First-principles data

a ThZn2(10-12) slab [No. 191] was studied in r2SCAN+rVV10, where its specific surface energy equals 1.5 J/m2.
a Ge2SiSe6(103) slab [No. 122] was studied in r2SCAN+rVV10, where its specific surface energy equals 0.6 J/m2.
Within r²SCAN, a Nb2Pt3(001) slab [No. 71] is found to have a specific surface energy of 2.6 J/m2.
The (112) surface of UAl2Ge [P4/mmm] was studied in r²SCAN, where its specific surface energy equals 1.1 J/m2.